Calculated properties

crystal	system	functional	ionisation energy of occupied level 1, counted from the highest, degenerate levels grouped [eV]	ionisation energy of occupied level 2, counted from the highest, degenerate levels grouped [eV]	ionisation energy of occupied level 3, counted from the highest, degenerate levels grouped [eV]	ionisation energy of occupied level 4, counted from the highest, degenerate levels grouped [eV]	ionisation energy of occupied level 5, counted from the highest, degenerate levels grouped [eV]	ionisation energy of occupied level 6, counted from the highest, degenerate levels grouped [eV]
gaseous GeCp(OH)	name: (cyclopentadienyl)(hydroxo)germanium	G0W0@ωB97X-D3(BJ)//ωB97X-D3(BJ)	8.9	8.9	9.5	11.6	13.0	13.1